Simulation summary

DFT (PBEsol) run on monolayer PbGeS2 in the SnS structure, Ge and S on top, Pb and S at the bottom, optimized from a polar starting geometry (remark: not checked against measurements) finished: lattice period along the armchair axis = 4.202 angstrom, lattice constant along the zigzag direction = 3.932 angstrom, thickness d (outermost atomic plane to outermost atomic plane) = 2.69 angstrom, polar shift of the metal sublattice along the armchair direction = 0.310 angstrom, in-plane 2D electric polarization = 262 pC/m, change in electrostatic potential from the vacuum below to the vacuum above = -1.213 V